Simulation summary

Compound, Symmetry, Functional, Density of states within about 0.4 eV of the Fermi level [states/eV per atom]
V3Sb2, R-3m, r2SCAN, 0.708